Formula & Theory & Hirshfeld charge at the B center of the product [e] & Hirshfeld charge at the Si center of the product [e] \\
\hline
formation of BCl$_2$SiCl$_3$ from BCl$_3$ and SiCl$_2$ via gas-phase insertion & ωB97X-D3(BJ) & 0.06 & 0.27 \\